Q: What does r²SCAN give for Hf$_2$Zr$_3$TiN$_6$ [No. 12]?
A: The heat of formation is -1.91 eV per atom.

Q: What does r²SCAN give for Sr2Pd12Ge7 [P-6]?
A: The heat of formation is -0.63 eV per atom.

Task: estimate the r²SCAN result for Ce3Os [Pnma].
Answer: heat of formation -0.14 eV per atom

Task: estimate the r²SCAN result for ScCu$_4$Zn [No. 216].
Answer: heat of formation -0.23 eV per atom

Q: What does r²SCAN give for Zr2FeSb [P21/m]?
A: The heat of formation is -0.45 eV per atom.

Q: What does r²SCAN+U give for KBaVF$_6$ [No. 156]?
A: The heat of formation is -3.58 eV per atom.

Q: What does r²SCAN give for Zr$_6$PdIn [No. 200]?
A: The heat of formation is -0.28 eV per atom.

Q: What does r²SCAN+rVV10 give for Pt$_2$SnBi$_3$ [No. 6]?
A: The heat of formation is -0.32 eV per atom.